Calculated properties

According to r2SCAN, a (0 0 1)-oriented surface of TiV3O8 (Immm, No. 71) (9.8 Å thin film) has a work function of 5.8 eV. According to HSE06, a two-dimensional (2D) nanosheet of BaSnF4 (barium tin tetrafluoride) (P4/nmm, No. 129) (2 monolayers) (remark: doubtful: the step to a band edge, which was taken from another method's bands, may not hold here) has an ionization energy of 6.3 eV. At the vdW-DF-cx level, a two-dimensional (2D) nanosheet of MnCrAl2O4Cl4 (Fmm2, No. 42) (layer number N = 1) shows a largest spin moment on one atom of 3.719 μB. As measured, AlN (P63mc) has an electron affinity of 1.9 eV. According to HSE06@PBE, a (11-20)-oriented surface of layered hexagonal aluminium nitride (16.5 Å thin film) has an electron affinity of 2.2 eV. At the HSE03 level, a (001) surface slab of YN (yttrium(III) nitride) (thickness ≈ 7 Å) shows an ionization energy of 3.6 eV. At the PET-MAD-S 1.6+D3(BJ) (machine-learned potential) level, TaP (I41md) shows a formation energy of -1.1 eV/atom. At the PBEsol level, a Mn-on-Cd substitution (Mn_Cd) in NaCdO2 (R-3m, No. 166) (with 14.3% manganese) shows a lattice constant a of 3.270 Å, a lattice constant c of 16.18 Å, a mean distance from the doped site to its 6 nearest neighbours of 1.871 Å and a change in volume per atom of -2.738 %. According to PBEsol, a (110) surface slab of HgSe (mercury(II) selenide) (thickness ≈ 9 Å) has a lattice constant a of 4.346 Å, a lattice constant b of 6.146 Å, a mean distance to the nearest neighbour of 2.594 Å and a height between the outermost atoms of 6.953 Å.